{"formula": "monoclinic Co7Ni3", "sg": "C2/m", "xc": "r²SCAN", "density of states within about 0.2 eV of the Fermi level [states/eV per atom]": 0.851, "spin polarisation near the Fermi level [%]": -68.99, "largest spin moment on one atom [μB]": 1.938}
{"formula": "cubic Fe13Ge3", "sg": "Pm-3m", "xc": "r²SCAN", "lattice constant a [Å]": 5.772, "density [g/cm³]": 8.149, "mean distance to the nearest neighbour [Å]": 2.477, "shortest distance from Fe to its first shell of neighbours [Å]": 2.455, "longest distance from Fe to its first shell of neighbours [Å]": 2.544, "observed": "a = 5.763 Å"}
{"formula": "tetragonal Cu3Ti2", "sg": "P4/nmm", "case": "(001) plane strained biaxially by +3.6%, remaining dimensions unchanged", "xc": "PBEsol+DMFT", "largest lasting moment of a d shell in the paramagnet [μB]": 0.374, "largest instantaneous moment of a d shell [μB]": 1.707, "mass enhancement of the quasiparticles": 1.409}
{"formula": "orthorhombic Al2MnGe", "sg": "Cmcm", "case": "magnetic moments reversed on every other (100) plane", "xc": "r²SCAN", "density of states within about 0.4 eV of the Fermi level [states/eV per atom]": 0.287, "largest spin moment on one atom [μB]": 2.194, "energy relative to the ferromagnetic start [meV per Mn atom]": -112.3}
{"formula": "monoclinic W2Ta5", "sg": "C2/m", "xc": "GGA-PBEsol", "volume [Å³/atom]": 17.0}
{"formula": "cubic Sn4In4SbP3", "sg": "P-43m", "xc": "BEEF-vdW", "remark": "doubtful", "density of states within about 0.4 eV of the Fermi level [states/eV per atom]": 0.388}
{"formula": "hexagonal KYbSe2 (potassium ytterbium diselenide)", "sg": "P63/mmc", "xc": "PET-OMat-S (machine-learned potential)", "formation energy [eV/atom]": -1.74}
{"formula": "orthorhombic CuCoO4", "sg": "Cmmm", "xc": "HSE", "net magnetic moment [μB/atom]": 0.67}
{"formula": "cubic SnCuCoSc", "sg": "F-43m", "xc": "PET-OMat-S (machine-learned potential)", "formation energy [eV/atom]": -0.32}
{"formula": "rhombohedral SnPb4Se5", "sg": "R-3m", "case": "under 4.5 GPa pressure", "xc": "PET-OMAD-S (machine-learned potential)", "volume [Å³/atom]": 25.9}
{"formula": "cubic Cu2NiTi", "sg": "F-43m", "xc": "MS1", "density of states within about 0.2 eV of the Fermi level [states/eV per atom]": 0.732, "mean Fermi velocity [10⁵ m/s]": 3.769, "energy relative to the P4/nmm structure [meV/atom]": 22.42}
{"formula": "cubic NiRuMo2Si2", "sg": "F-43m", "xc": "optPBE-vdW", "density of states within about 0.4 eV of the Fermi level [states/eV per atom]": 0.914, "spin polarisation near the Fermi level [%]": 7.80, "largest spin moment on one atom [μB]": 0.499}
{"formula": "anti-CdCl2-type Cs2O", "sg": "R-3m", "case": "+3% biaxial strain in the (0001) plane", "xc": "LDA", "energy relative to the unstrained cell [meV/atom]": 5.975, "mean in-plane stress, positive in tension [GPa]": 0.984}
{"formula": "trigonal SnHfS2Te2", "sg": "P-3m1", "case": "ε_biax = -2% in the (0001) plane", "xc": "LDA", "density of states within about 0.2 eV of the Fermi level [states/eV per atom]": 0.221}
{"formula": "tetragonal RbCl2", "sg": "I4/mmm", "case": "ε_biax = +3% in the (110) plane", "xc": "r²SCAN", "remark": "doubtful: two programs disagree under PBEsol", "hole mass (harmonic mean over directions) [m_e]": 1.466}
{"formula": "triclinic MnBa2N3", "sg": "P-1", "xc": "WC", "theoretical band gap [eV]": 0.00}